Calculations on orthorhombic CsFeMoF₆ (Imma) with r2SCAN+U yield a spontaneous magnetization of 0.22 T. With r²SCAN, we obtain for orthorhombic ErIrGe (Pnma) a (ρλ)_max (worst transport axis) of 41.3 ×10⁻¹⁶ Ω m².